TiN (Fm-3m), triaxial tension, σ_1 = σ_2 = σ_3 by r²SCAN (remark: run without spin, though a magnetic state lies lower at the highest stress) → distance between the Ti-N neighbours that the load stretches most (at 0% mean linear strain) 2.116 Å, distance between the Ti-N neighbours that the load stretches most (at 0.8% mean linear strain) 2.133 Å, distance between the Ti-N neighbours that the load stretches most (at 2% mean linear strain) 2.158 Å, distance between the Ti-N neighbours that the load stretches most (at 4% mean linear strain) 2.200 Å